Nb₅Ge₃ (space group I4/mcm)
functional: r²SCAN
remark: the crystal is unstable
exothermicity of the H₂ uptake reaction: 1.07 eV per molecule

LiPt₂Al (space group I4/mmm), species: H2
functional: r²SCAN
exothermicity of the H₂ uptake reaction: 0.22 eV per molecule
relative mass taken up as H₂ in the first step: 0.71 %

Ti5GeSb2 (space group I4/mcm)
functional: r²SCAN
exothermicity of the H₂ uptake reaction: 0.94 eV per molecule
relative mass taken up as H₂ in the first step: 0.24 %